Simulation summary

Task: estimate the r2SCAN shifted to the HSE06 gap result for Li2MgSiO4 (P21/c).
Answer: onset of direct absorption at 1 per μm 7.28 eV, calculated onset above band gap 0.61 eV, onset of direct absorption at 10 per μm 7.80 eV, direct absorption at 589 nm 0.00 per μm and efficiency of an ideal solar cell 0.5 μm thick by direct absorption 0.0 %

Task: estimate the r2SCAN+rVV10 result for PuAgLiCl6 (P-31c, no. 163).
Answer: energy of formation -1.8 eV per atom